Relaxed structures from a DFT study of WCl5 adsorbed on α-cristobalite SiO2(101) with 4.9 Si-CH3 per nm²

They can include metastable forms and reference structures, such as a clean host or a free molecule. Learned potentials proposed many of the starting structures, and made any amorphous part.

A slab (C8Cl5H32O56Si32W, net moment 1 μB), relaxed in r2SCAN+rVV10 with the first 40 atoms held:
134
Lattice="12.8567 0 0 -2.0524 12.6918 0 0 0 30" pbc="T T F"
H 7.08 2.814 5
H 3.353 5.987 5
H -0.375 9.16 5
H 8.755 12.333 5
H 1.73 0.184 5.474
H 10.859 3.357 5.474
H 7.132 6.53 5.474
H 3.405 9.703 5.474
O 5.86 1.102 6.332
O 2.133 4.275 6.332
O 11.262 7.448 6.332
O 7.535 10.621 6.332
Si 6.589 2.542 6.355
Si 2.862 5.715 6.355
Si -0.866 8.888 6.355
Si 8.264 12.061 6.355
Si 2.254 0.294 6.843
O 9.267 0.518 6.773
Si 11.383 3.467 6.843
O 5.539 3.691 6.773
Si 7.656 6.64 6.843
O 1.812 6.864 6.773
Si 3.929 9.813 6.843
O 10.941 10.037 6.773
O 0 2.816 6.898
O 9.129 5.989 6.898
O 5.402 9.162 6.898
O 1.675 12.335 6.898
Si 5.232 0.017 7.345
O 2.383 1.84 7.29
Si 1.505 3.19 7.345
O 11.512 5.013 7.29
Si 10.634 6.363 7.345
O 7.785 8.186 7.29
Si 6.907 9.536 7.345
O 4.058 11.358 7.29
O 7.806 2.577 7.414
O 4.078 5.75 7.414
O 0.351 8.923 7.414
O 9.48 12.096 7.414
Si 9.103 1.719 7.842
Si 5.375 4.893 7.84
Si 1.651 8.066 7.845
Si 10.776 11.239 7.84
O 10.408 2.672 7.865
O 6.681 5.844 7.866
O 2.953 9.02 7.865
O -0.774 12.19 7.865
O 5.279 0.628 8.841
O 1.551 3.797 8.847
O 10.668 6.976 8.842
O 6.95 10.169 8.835
O 8.888 1.125 9.324
O 5.15 4.3 9.321
O 1.466 7.469 9.333
O 10.552 10.638 9.316
Si 4.734 0.349 10.332
Si 1.01 3.522 10.342
Si 10.13 6.699 10.337
O 5.661 8.44 10.301
Si 6.408 9.875 10.324
O 0.252 2.099 10.361
O 9.384 5.269 10.363
O 1.929 11.615 10.356
O 3.698 1.519 10.738
O 10.992 0.592 10.833
Si 9.527 1.268 10.799
O 7.26 3.759 10.814
Si 5.799 4.443 10.79
O -0.022 4.69 10.761
Si 2.082 7.624 10.818
O 9.092 7.858 10.767
O -0.192 10.103 10.804
Si -1.655 10.784 10.785
O 5.366 11.023 10.775
O 3.552 6.958 10.908
O 9.671 2.818 11.246
O 5.955 5.992 11.236
O -1.501 12.334 11.223
Si 12.485 0.974 11.35
Si 5.068 7.351 11.348
O 2.219 9.173 11.259
O 5.94 0.383 11.411
O 2.214 3.543 11.431
Si 8.746 4.151 11.35
O 11.346 6.737 11.404
O 7.613 9.896 11.406
Si 1.288 10.503 11.35
O 8.556 0.505 11.836
Si 3.541 2.693 11.848
O 4.827 3.687 11.834
Si -0.202 5.885 11.849
O 1.099 6.855 11.843
O 10.232 10.031 11.831
Si 8.935 9.058 11.852
Si 5.203 12.227 11.858
C 12.418 1.547 13.102
C 8.634 4.741 13.096
C 5.147 8.017 13.075
C 1.16 11.095 13.088
H 0.416 11.891 13.144
H 11.624 2.288 13.218
H 7.772 5.405 13.197
H 5.877 8.823 13.154
H 0.495 2.005 13.432
H 9.515 5.295 13.419
H 4.179 8.417 13.384
C 3.415 1.999 13.549
H 2.098 11.478 13.488
H 11.529 4.627 13.639
C -0.422 5.229 13.556
C 8.768 8.434 13.576
C 5.018 11.614 13.583
H 2.571 1.319 13.658
H 7.961 7.711 13.683
H 0.824 10.279 13.731
H 4.245 10.85 13.675
H 12.195 0.709 13.766
H 4.325 1.434 13.765
H 8.489 3.899 13.776
H 0.418 4.591 13.835
H 5.438 7.242 13.786
H 9.7 7.952 13.882
H 5.959 11.183 13.931
Cl 3.108 5.516 13.958
H 3.325 2.777 14.308
H -0.486 6.046 14.279
H 8.579 9.26 14.265
H 4.764 12.439 14.253
Cl 1.817 8.151 15.327
W 2.873 6.217 16.034
Cl 3.905 4.324 16.868
Cl 4.447 7.476 17.013
Cl 1.05 5.708 17.234

A slab (C8Cl5H32O56Si32W, net moment 1 μB), relaxed in r2SCAN+rVV10 with the first 40 atoms held:
134
Lattice="12.8567 0 0 -2.0524 12.6918 0 0 0 30" pbc="T T F"
H 7.08 2.814 5
H 3.353 5.987 5
H -0.375 9.16 5
H 8.755 12.333 5
H 1.73 0.184 5.474
H 10.859 3.357 5.474
H 7.132 6.53 5.474
H 3.405 9.703 5.474
O 5.86 1.102 6.332
O 2.133 4.275 6.332
O 11.262 7.448 6.332
O 7.535 10.621 6.332
Si 6.589 2.542 6.355
Si 2.862 5.715 6.355
Si -0.866 8.888 6.355
Si 8.264 12.061 6.355
Si 2.254 0.294 6.843
O 9.267 0.518 6.773
Si 11.383 3.467 6.843
O 5.539 3.691 6.773
Si 7.656 6.64 6.843
O 1.812 6.864 6.773
Si 3.929 9.813 6.843
O 10.941 10.037 6.773
O 0 2.816 6.898
O 9.129 5.989 6.898
O 5.402 9.162 6.898
O 1.675 12.335 6.898
Si 5.232 0.017 7.345
O 2.383 1.84 7.29
Si 1.505 3.19 7.345
O 11.512 5.013 7.29
Si 10.634 6.363 7.345
O 7.785 8.186 7.29
Si 6.907 9.536 7.345
O 4.058 11.358 7.29
O 7.806 2.577 7.414
O 4.078 5.75 7.414
O 0.351 8.923 7.414
O 9.48 12.096 7.414
Si 9.103 1.719 7.841
Si 5.375 4.892 7.84
Si 1.649 8.066 7.843
Si 10.777 11.239 7.84
O 10.408 2.672 7.865
O 6.68 5.845 7.865
O 2.954 9.018 7.865
O -0.774 12.191 7.865
O 5.27 0.634 8.842
O 1.551 3.803 8.842
O 10.675 6.977 8.843
O 6.957 10.159 8.839
O 8.89 1.118 9.321
O 5.161 4.284 9.315
O 1.443 7.477 9.329
O 10.562 10.634 9.317
Si 4.748 0.344 10.342
Si 1.025 3.518 10.34
Si 10.148 6.69 10.34
O 5.678 8.431 10.317
Si 6.423 9.863 10.332
O 1.958 11.6 10.35
O 0.275 2.09 10.358
O 9.407 5.257 10.357
O 11.011 0.58 10.809
Si 9.545 1.255 10.789
O 3.707 1.493 10.794
O 7.285 3.749 10.804
Si 5.82 4.426 10.781
O -0.015 4.676 10.771
O 3.555 6.939 10.835
Si 2.089 7.614 10.802
O 9.109 7.842 10.781
O -0.174 10.099 10.806
Si -1.639 10.778 10.784
O 5.381 11.011 10.779
O 9.695 2.804 11.237
O 5.973 5.979 11.21
O -1.485 12.327 11.223
Si 12.498 0.966 11.341
Si 8.77 4.137 11.342
Si 5.06 7.317 11.321
O 2.229 9.157 11.27
Si 1.308 10.498 11.347
O 5.967 0.376 11.408
O 2.238 3.551 11.411
O 11.365 6.725 11.409
O 7.629 9.883 11.413
O 8.584 0.49 11.834
O 4.857 3.673 11.831
O 1.121 6.844 11.841
O 10.251 10.023 11.831
Si 3.554 2.707 11.865
Si -0.18 5.874 11.854
Si 8.953 9.049 11.858
Si 5.226 12.219 11.857
C 12.412 1.536 13.094
C 8.674 4.72 13.09
C 5.036 7.924 13.061
C 1.191 11.127 13.074
H 0.456 11.934 13.108
H 11.566 2.215 13.218
H 7.853 5.432 13.194
H 4.258 8.683 13.166
H 0.455 2.064 13.412
H 9.588 5.214 13.422
H 5.983 8.375 13.356
H 2.134 11.519 13.455
C 3.389 2.115 13.6
H 11.717 4.473 13.641
C -0.368 5.239 13.573
C 8.801 8.436 13.589
C 5.053 11.597 13.582
H 2.556 1.428 13.739
H 4.818 7.102 13.748
H 8.021 7.685 13.707
H 4.224 10.898 13.693
H 12.26 0.686 13.762
H 8.476 3.881 13.76
H 0.853 10.341 13.752
H 4.303 1.597 13.901
H 0.572 4.799 13.914
H 9.747 7.986 13.898
H 5.969 11.081 13.88
H 3.25 2.962 14.276
H -0.631 6.045 14.261
H 8.588 9.263 14.271
H 4.892 12.422 14.278
Cl 1.879 7.819 14.805
W 3.203 8.288 16.531
Cl 5.318 9.012 16.472
Cl 2.47 10.48 16.528
Cl 3.961 6.101 16.563
Cl 2.36 8.016 18.583

A slab (C8Cl5H32O56Si32W, net moment 1 μB), relaxed in r2SCAN+rVV10 with the first 40 atoms held:
134
Lattice="12.8567 0 0 -2.0524 12.6918 0 0 0 30" pbc="T T F"
H 7.08 2.814 5
H 3.353 5.987 5
H -0.375 9.16 5
H 8.755 12.333 5
H 1.73 0.184 5.474
H 10.859 3.357 5.474
H 7.132 6.53 5.474
H 3.405 9.703 5.474
O 5.86 1.102 6.332
O 2.133 4.275 6.332
O 11.262 7.448 6.332
O 7.535 10.621 6.332
Si 6.589 2.542 6.355
Si 2.862 5.715 6.355
Si -0.866 8.888 6.355
Si 8.264 12.061 6.355
Si 2.254 0.294 6.843
O 9.267 0.518 6.773
Si 11.383 3.467 6.843
O 5.539 3.691 6.773
Si 7.656 6.64 6.843
O 1.812 6.864 6.773
Si 3.929 9.813 6.843
O 10.941 10.037 6.773
O 0 2.816 6.898
O 9.129 5.989 6.898
O 5.402 9.162 6.898
O 1.675 12.335 6.898
Si 5.232 0.017 7.345
O 2.383 1.84 7.29
Si 1.505 3.19 7.345
O 11.512 5.013 7.29
Si 10.634 6.363 7.345
O 7.785 8.186 7.29
Si 6.907 9.536 7.345
O 4.058 11.358 7.29
O 7.806 2.577 7.414
O 4.078 5.75 7.414
O 0.351 8.923 7.414
O 9.48 12.096 7.414
Si 9.105 1.719 7.845
Si 5.375 4.893 7.841
Si 1.649 8.066 7.842
Si 10.777 11.239 7.84
O 10.408 2.674 7.865
O 6.68 5.845 7.865
O 2.954 9.018 7.865
O -0.774 12.19 7.865
O 5.266 0.631 8.841
O 1.553 3.832 8.831
O 10.675 6.972 8.843
O 6.955 10.143 8.846
O 8.911 1.123 9.331
O 5.161 4.291 9.319
O 1.434 7.473 9.324
O 10.556 10.644 9.321
Si 4.729 0.361 10.339
O 0.249 2.106 10.276
Si 1.002 3.537 10.316
Si 10.131 6.71 10.338
Si 6.411 9.883 10.342
O 9.365 5.29 10.373
O 5.653 8.46 10.377
O 1.93 11.622 10.371
O 9.111 7.892 10.745
O 5.382 11.059 10.743
Si 9.535 1.282 10.812
O 3.692 1.522 10.763
O 7.262 3.759 10.837
Si 5.8 4.443 10.792
O -0.039 4.685 10.768
O 3.54 6.943 10.834
Si 2.075 7.62 10.798
O -0.193 10.111 10.823
Si -1.652 10.8 10.79
O 11.003 0.61 10.889
O 9.681 2.834 11.243
O 5.958 5.996 11.22
O 2.219 9.169 11.247
O -1.488 12.354 11.213
Si 12.519 1.01 11.319
O 5.946 0.405 11.405
O 2.199 3.548 11.406
Si 8.747 4.161 11.364
O 11.342 6.736 11.412
Si 5.031 7.326 11.356
O 7.615 9.914 11.43
Si 1.293 10.502 11.358
O 8.555 0.522 11.848
O 4.817 3.701 11.833
O 1.103 6.856 11.836
O 10.228 10.064 11.843
Si 5.203 12.24 11.845
Si 3.527 2.717 11.851
Si -0.198 5.888 11.852
Si 8.943 9.071 11.851
C 12.581 1.686 13.041
H 0.473 2.473 13.144
C 8.668 4.729 13.116
C 4.961 7.877 13.114
C 1.186 11.086 13.105
H 7.823 5.408 13.245
H 4.157 8.604 13.245
H 0.334 11.761 13.211
H 11.613 2.122 13.299
H 9.57 5.254 13.432
H 5.889 8.342 13.448
H 2.076 11.624 13.433
C 4.979 11.555 13.538
C 3.36 2.089 13.573
C -0.383 5.269 13.578
H 8.004 7.645 13.633
C 8.799 8.385 13.554
H 4.102 10.909 13.587
H 2.544 1.375 13.684
H 11.689 4.517 13.666
H -0.03 0.905 13.763
H 8.519 3.876 13.781
H 4.752 7.025 13.766
H 9.738 7.894 13.821
H 1.027 10.242 13.78
H 5.844 10.954 13.825
H 4.286 1.593 13.873
H 0.554 4.822 13.918
H 3.186 2.914 14.267
H -0.622 6.094 14.252
H 8.614 9.168 14.291
Cl 8.419 12.034 14.261
H 4.862 12.351 14.275
Cl 8.68 1.598 15.697
W 10.724 0.583 16.089
Cl 11.65 2.605 16.348
Cl 10.728 12.295 16.496
Cl 7.872 12.388 17.976

A slab (C8Cl5H32O56Si32W, net moment 1 μB), relaxed in r2SCAN+rVV10 with the first 40 atoms held:
134
Lattice="12.8567 0 0 -2.0524 12.6918 0 0 0 30" pbc="T T F"
H 7.08 2.814 5
H 3.353 5.987 5
H -0.375 9.16 5
H 8.755 12.333 5
H 1.73 0.184 5.474
H 10.859 3.357 5.474
H 7.132 6.53 5.474
H 3.405 9.703 5.474
O 5.86 1.102 6.332
O 2.133 4.275 6.332
O 11.262 7.448 6.332
O 7.535 10.621 6.332
Si 6.589 2.542 6.355
Si 2.862 5.715 6.355
Si -0.866 8.888 6.355
Si 8.264 12.061 6.355
Si 2.254 0.294 6.843
O 9.267 0.518 6.773
Si 11.383 3.467 6.843
O 5.539 3.691 6.773
Si 7.656 6.64 6.843
O 1.812 6.864 6.773
Si 3.929 9.813 6.843
O 10.941 10.037 6.773
O 0 2.816 6.898
O 9.129 5.989 6.898
O 5.402 9.162 6.898
O 1.675 12.335 6.898
Si 5.232 0.017 7.345
O 2.383 1.84 7.29
Si 1.505 3.19 7.345
O 11.512 5.013 7.29
Si 10.634 6.363 7.345
O 7.785 8.186 7.29
Si 6.907 9.536 7.345
O 4.058 11.358 7.29
O 7.806 2.577 7.414
O 4.078 5.75 7.414
O 0.351 8.923 7.414
O 9.48 12.096 7.414
Si 9.105 1.719 7.845
Si 5.375 4.893 7.841
Si 1.648 8.066 7.842
Si 10.777 11.239 7.84
O 10.408 2.674 7.865
O 6.68 5.845 7.865
O 2.954 9.018 7.865
O -0.774 12.19 7.865
O 5.264 0.63 8.841
O 1.552 3.83 8.832
O 10.674 6.971 8.843
O 6.955 10.143 8.845
O 8.913 1.123 9.331
O 5.16 4.291 9.319
O 1.434 7.473 9.325
O 10.554 10.644 9.321
Si 4.724 0.363 10.338
O 0.243 2.108 10.28
Si 0.998 3.538 10.317
Si 10.129 6.71 10.338
Si 6.408 9.885 10.341
O 9.362 5.292 10.377
O 5.65 8.462 10.376
O 1.923 11.626 10.374
O 9.109 7.895 10.742
O 5.379 11.061 10.739
Si 9.532 1.282 10.814
O 3.689 1.527 10.759
O 7.259 3.76 10.839
Si 5.798 4.445 10.793
O -0.041 4.689 10.766
O 3.538 6.945 10.836
Si 2.073 7.621 10.799
O -0.196 10.11 10.823
Si -1.655 10.8 10.79
O 11 0.61 10.898
O 9.679 2.834 11.244
O 5.956 5.998 11.219
O 2.216 9.171 11.246
O -1.491 12.355 11.213
Si 12.517 1.01 11.323
O 5.94 0.407 11.405
O 2.195 3.55 11.407
Si 8.745 4.162 11.366
O 11.339 6.738 11.414
Si 5.03 7.327 11.356
O 7.612 9.916 11.43
Si 1.289 10.503 11.359
O 8.549 0.524 11.847
O 4.813 3.705 11.834
O 1.1 6.859 11.836
Si 8.94 9.071 11.85
O 10.224 10.065 11.843
Si 5.197 12.241 11.843
Si 3.523 2.72 11.851
Si -0.201 5.89 11.852
C -0.269 1.684 13.047
H 0.482 2.467 13.146
C 8.666 4.724 13.12
C 4.961 7.878 13.115
C 1.181 11.083 13.108
H 4.161 8.608 13.245
H 0.311 11.735 13.221
H 11.622 2.122 13.311
H 7.815 5.394 13.255
H 9.564 5.257 13.434
H 5.891 8.338 13.449
H 2.058 11.645 13.429
C 4.964 11.55 13.533
C 3.357 2.088 13.571
C -0.384 5.267 13.576
H 8.006 7.63 13.62
C 8.793 8.38 13.55
H 4.084 10.907 13.572
H 2.556 1.357 13.674
H 11.688 4.516 13.665
H -0.023 0.902 13.767
H 8.528 3.868 13.783
H 4.748 7.027 13.766
H 9.736 7.9 13.823
H 1.05 10.235 13.784
H 5.824 10.946 13.825
H 4.291 1.613 13.879
H 0.553 4.818 13.914
Cl 8.412 12.012 14.178
H 3.158 2.91 14.263
H -0.62 6.091 14.253
H 8.592 9.158 14.289
H 4.842 12.344 14.273
Cl 8.666 1.557 15.647
W 10.678 0.483 16.057
Cl 11.636 2.478 16.407
Cl 10.649 12.144 16.5
Cl 7.741 12.224 17.875

A slab (C8Cl5H32O56Si32W, net moment 1 μB), relaxed in r2SCAN+rVV10 with the first 40 atoms held:
134
Lattice="12.8567 0 0 -2.0524 12.6918 0 0 0 30" pbc="T T F"
H 7.08 2.814 5
H 3.353 5.987 5
H -0.375 9.16 5
H 8.755 12.333 5
H 1.73 0.184 5.474
H 10.859 3.357 5.474
H 7.132 6.53 5.474
H 3.405 9.703 5.474
O 5.86 1.102 6.332
O 2.133 4.275 6.332
O 11.262 7.448 6.332
O 7.535 10.621 6.332
Si 6.589 2.542 6.355
Si 2.862 5.715 6.355
Si -0.866 8.888 6.355
Si 8.264 12.061 6.355
Si 2.254 0.294 6.843
O 9.267 0.518 6.773
Si 11.383 3.467 6.843
O 5.539 3.691 6.773
Si 7.656 6.64 6.843
O 1.812 6.864 6.773
Si 3.929 9.813 6.843
O 10.941 10.037 6.773
O 0 2.816 6.898
O 9.129 5.989 6.898
O 5.402 9.162 6.898
O 1.675 12.335 6.898
Si 5.232 0.017 7.345
O 2.383 1.84 7.29
Si 1.505 3.19 7.345
O 11.512 5.013 7.29
Si 10.634 6.363 7.345
O 7.785 8.186 7.29
Si 6.907 9.536 7.345
O 4.058 11.358 7.29
O 7.806 2.577 7.414
O 4.078 5.75 7.414
O 0.351 8.923 7.414
O 9.48 12.096 7.414
Si 9.102 1.719 7.842
Si 5.375 4.892 7.843
Si 1.648 8.065 7.839
Si 10.778 11.239 7.841
O 10.408 2.671 7.865
O 6.68 5.845 7.864
O 2.951 9.021 7.868
O -0.772 12.19 7.866
O 5.278 0.655 8.832
O 1.55 3.8 8.841
O 10.678 6.971 8.846
O 6.94 10.151 8.843
O 8.884 1.116 9.318
O 5.16 4.294 9.322
O 1.428 7.476 9.323
O 10.582 10.634 9.322
Si 4.748 0.36 10.324
Si 1.01 3.519 10.336
Si 10.145 6.689 10.345
O 5.674 8.421 10.347
Si 6.409 9.859 10.34
O 1.957 11.6 10.265
O 0.249 2.098 10.357
O 9.398 5.26 10.362
O -0.023 4.687 10.75
O 10.995 0.578 10.815
Si 9.529 1.253 10.791
O 3.687 1.481 10.782
O 7.273 3.756 10.82
Si 5.805 4.426 10.796
O 3.548 6.933 10.813
Si 2.08 7.588 10.793
O 9.11 7.851 10.773
Si -1.665 10.802 10.806
O 5.362 11.003 10.785
O -0.184 10.129 10.864
O 9.681 2.803 11.235
O 2.22 9.153 11.235
Si 1.332 10.487 11.23
O -1.499 12.346 11.23
Si 8.762 4.139 11.35
O 5.948 5.973 11.25
O 5.949 0.362 11.399
Si 12.476 0.982 11.354
O 2.222 3.544 11.407
O 11.357 6.72 11.423
Si 5.038 7.316 11.351
O 7.624 9.895 11.408
O 8.561 0.49 11.829
O 4.839 3.651 11.828
O 1.116 6.838 11.837
O 10.23 10.029 11.834
Si 3.531 2.691 11.865
Si -0.185 5.864 11.858
Si 8.936 9.048 11.859
Si 5.21 12.21 11.867
C 12.384 1.544 13.104
C 8.683 4.72 13.098
C 4.94 7.922 13.088
Cl 1.424 11.319 13.128
H 11.536 2.219 13.233
H 7.901 5.475 13.201
H 4.102 8.613 13.195
H 0.427 2.066 13.432
H 9.621 5.162 13.437
H 5.841 8.447 13.405
C 3.346 2.087 13.592
H 11.728 4.442 13.638
C -0.333 5.183 13.56
C 8.751 8.414 13.576
C 5.035 11.611 13.596
H 2.539 1.363 13.699
H 7.867 7.787 13.69
H 4.21 10.91 13.719
H 12.237 0.685 13.762
H 8.438 3.888 13.762
H 0.606 4.694 13.83
H 4.767 7.091 13.776
H 9.621 7.813 13.848
H 4.27 1.603 13.916
H 5.957 11.118 13.911
Cl -0.57 8.778 14.056
H 3.153 2.925 14.266
H -0.519 5.97 14.291
H 8.683 9.241 14.285
H 4.862 12.454 14.269
Cl 2.205 8.493 15.666
W 0.413 9.966 15.697
Cl -1.403 11.415 15.701
Cl 1.771 11.639 16.365
H -0.898 8.351 17.182
C -0.226 9.161 17.497
H 0.591 8.725 18.069
H -0.805 9.873 18.085

A slab (C8Cl5H32O56Si32W, net moment 1 μB), relaxed in r2SCAN+rVV10 with the first 40 atoms held:
134
Lattice="12.8567 0 0 -2.0524 12.6918 0 0 0 30" pbc="T T F"
H 7.08 2.814 5
H 3.353 5.987 5
H -0.375 9.16 5
H 8.755 12.333 5
H 1.73 0.184 5.474
H 10.859 3.357 5.474
H 7.132 6.53 5.474
H 3.405 9.703 5.474
O 5.86 1.102 6.332
O 2.133 4.275 6.332
O 11.262 7.448 6.332
O 7.535 10.621 6.332
Si 6.589 2.542 6.355
Si 2.862 5.715 6.355
Si -0.866 8.888 6.355
Si 8.264 12.061 6.355
Si 2.254 0.294 6.843
O 9.267 0.518 6.773
Si 11.383 3.467 6.843
O 5.539 3.691 6.773
Si 7.656 6.64 6.843
O 1.812 6.864 6.773
Si 3.929 9.813 6.843
O 10.941 10.037 6.773
O 0 2.816 6.898
O 9.129 5.989 6.898
O 5.402 9.162 6.898
O 1.675 12.335 6.898
Si 5.232 0.017 7.345
O 2.383 1.84 7.29
Si 1.505 3.19 7.345
O 11.512 5.013 7.29
Si 10.634 6.363 7.345
O 7.785 8.186 7.29
Si 6.907 9.536 7.345
O 4.058 11.358 7.29
O 7.806 2.577 7.414
O 4.078 5.75 7.414
O 0.351 8.923 7.414
O 9.48 12.096 7.414
Si 9.103 1.72 7.841
Si 5.375 4.893 7.841
Si 1.649 8.066 7.842
Si 10.777 11.239 7.84
O 10.408 2.672 7.866
O 6.68 5.845 7.865
O 2.954 9.019 7.865
O -0.774 12.191 7.865
O 5.271 0.633 8.842
O 1.548 3.805 8.842
O 10.675 6.979 8.841
O 6.954 10.152 8.842
O 8.891 1.121 9.322
O 5.163 4.292 9.32
O 1.443 7.471 9.325
O 10.562 10.638 9.319
Si 4.742 0.357 10.341
Si 1.014 3.53 10.339
Si 10.142 6.703 10.339
Si 6.419 9.876 10.338
O 0.265 2.101 10.361
O 9.389 5.276 10.359
O 5.665 8.449 10.354
O 1.946 11.617 10.365
O 11.006 0.587 10.819
Si 9.544 1.269 10.79
O 3.706 1.516 10.776
O 7.277 3.757 10.819
Si 5.814 4.44 10.788
O -0.025 4.689 10.764
O 3.551 6.937 10.836
Si 2.085 7.614 10.799
O 9.108 7.865 10.769
O -0.176 10.106 10.812
Si -1.64 10.787 10.786
O 5.386 11.04 10.765
O 9.696 2.82 11.227
O 5.97 5.992 11.222
O 2.234 9.163 11.245
O -1.485 12.337 11.221
Si 12.496 0.974 11.344
Si 8.765 4.149 11.345
Si 5.046 7.324 11.344
Si 1.308 10.496 11.349
O 5.959 0.393 11.41
O 2.227 3.562 11.412
O 11.354 6.734 11.412
O 7.627 9.904 11.417
O 8.576 0.518 11.84
O 4.845 3.691 11.837
O 1.113 6.852 11.835
O 10.247 10.038 11.836
Si 5.224 12.239 11.849
Si 3.545 2.72 11.856
Si -0.188 5.884 11.853
Si 8.95 9.064 11.855
C 12.415 1.54 13.099
C 8.681 4.724 13.096
C 4.992 7.908 13.094
C 1.2 11.081 13.095
H 11.568 2.218 13.228
H 7.855 5.428 13.21
H 4.172 8.619 13.213
H 0.425 11.846 13.175
H 0.458 2.068 13.416
H 9.594 5.224 13.422
H 5.914 8.402 13.4
H 2.134 11.509 13.463
C 3.377 2.099 13.582
H 11.704 4.479 13.634
C -0.376 5.24 13.568
C 8.793 8.434 13.579
H 4.237 10.867 13.642
C 5.044 11.596 13.566
H 2.561 1.385 13.693
H 8 7.695 13.685
H 0.922 10.249 13.745
H 12.265 0.687 13.765
H 8.496 3.879 13.764
H 4.805 7.07 13.77
H 4.302 1.601 13.884
H 0.564 4.794 13.902
H 9.732 7.965 13.881
H 5.97 11.105 13.874
H 3.203 2.929 14.271
H -0.625 6.047 14.26
H 8.593 9.256 14.271
H 4.842 12.408 14.267
Cl 1.862 7.717 14.93
Cl 4.243 9.369 16.362
Cl 0.404 9.905 16.747
W 2.241 8.651 17.006
Cl 1.932 6.639 17.934
Cl 2.531 9.555 19.111
